PBEsol predicts that Ag2Cu5Al in I4/mmm (on the lattice of Ag2Zn5Al) has a phonon-limited basal-plane resistivity at 300 K of 7.483 μΩ-cm, a phonon-limited electrical resistivity ρ$_c$ at 300 K of 7.977 μΩ-cm, a λ$_e$-ph of 0.337 and a conduction-electron mean free path at 300 K of 13.09 nm.
r2SCAN predicts that Ti₄AsInN₂ in #187 (using the Ti₄AuInN₂ cell parameters) has a phonon-limited basal-plane resistivity at 300 K of 79.98 μΩ-cm, a phonon-limited electrical resistivity ρ$_c$ at 300 K of 62.73 μΩ-cm, a λ$_e$-ph of 0.502 and a conduction-electron mean free path at 300 K of 3.617 nm.
r2SCAN gives tetragonal YCuAl$_5$ in P4/mmm, No. 123 a phonon-limited basal-plane resistivity at 300 K of 10.58 μΩ-cm, a phonon-limited electrical resistivity ρ$_c$ at 300 K of 20.43 μΩ-cm, a λ$_e$-ph of 0.292 and a conduction-electron mean free path at 300 K of 13.14 nm.
r2SCAN predicts that tetragonal Sc$_2$ZrZn in P4mm, No. 99 has a phonon-limited basal-plane resistivity at 300 K of 80.21 μΩ-cm, a phonon-limited electrical resistivity ρ$_c$ at 300 K of 130.2 μΩ-cm, a λ$_e$-ph of 0.428 and a conduction-electron mean free path at 300 K of 2.391 nm.
r2SCAN gives tetragonal TaHfWMo in P4mm, No. 99 a phonon-limited basal-plane resistivity at 300 K of 15.57 μΩ-cm, a phonon-limited electrical resistivity ρ$_c$ at 300 K of 17.99 μΩ-cm, a λ$_e$-ph of 0.821 and a conduction-electron mean free path at 300 K of 4.069 nm.
r2SCAN predicts that ZrTiNSe in R3m (on the lattice of ZrTiCSe) has a phonon-limited basal-plane resistivity at 300 K of 43.22 μΩ-cm, a phonon-limited electrical resistivity ρ$_c$ at 300 K of 52.67 μΩ-cm, a λ$_e$-ph of 0.747 and a conduction-electron mean free path at 300 K of 2.918 nm.
r2SCAN predicts that tetragonal ScNb$_2$Si$_2$ in P4/mbm, No. 127 has a phonon-limited basal-plane resistivity at 300 K of 58.15 μΩ-cm, a phonon-limited electrical resistivity ρ$_c$ at 300 K of 7.773 μΩ-cm, a λ$_e$-ph of 0.171 and a conduction-electron mean free path at 300 K of 10.94 nm.
PBEsol gives fcc silver (-0.8% strain applied along the [111] axis) a phonon-limited basal-plane resistivity at 300 K of 1.621 μΩ-cm, a phonon-limited electrical resistivity ρ$_c$ at 300 K of 1.595 μΩ-cm, a λ$_e$-ph of 0.122 and a conduction-electron mean free path at 300 K of 53.51 nm. In the lab, unstrained Ag (Fm-3m) shows a resistivity of 1.6 μΩ cm (300 K), a resistivity of 1.59 μΩ cm (DC) and an electron–phonon coupling constant of 0.11 (tunnelling).
r2SCAN gives tetragonal PdAu$_2$In in P4/mmm, No. 123 a phonon-limited basal-plane resistivity at 300 K of 11.97 μΩ-cm, a phonon-limited electrical resistivity ρ$_c$ at 300 K of 17.10 μΩ-cm, a λ$_e$-ph of 0.489 and a conduction-electron mean free path at 300 K of 8.051 nm.
r2SCAN gives hexagonal Ti$_4$AlC$_2$Se in P$\bar{6}$m2, No. 187 (lattice fixed to that of Ti$_4$GaC$_2$Se) a phonon-limited basal-plane resistivity at 300 K of 13.81 μΩ-cm, a phonon-limited electrical resistivity ρ$_c$ at 300 K of 29.37 μΩ-cm, a λ$_e$-ph of 0.128 and a conduction-electron mean free path at 300 K of 16.76 nm.
r2SCAN gives tetragonal Ti$_3$Zn$_2$Al in P4/mmm, No. 123 a phonon-limited basal-plane resistivity at 300 K of 25.31 μΩ-cm, a phonon-limited electrical resistivity ρ$_c$ at 300 K of 48.06 μΩ-cm, a λ$_e$-ph of 0.448 and a conduction-electron mean free path at 300 K of 4.234 nm.
r2SCAN predicts that rhombohedral La$_2$Rh$_3$Ge in R$\bar{3}$m, No. 166 has a phonon-limited basal-plane resistivity at 300 K of 35.76 μΩ-cm, a phonon-limited electrical resistivity ρ$_c$ at 300 K of 21.18 μΩ-cm, a λ$_e$-ph of 0.491 and a conduction-electron mean free path at 300 K of 5.184 nm.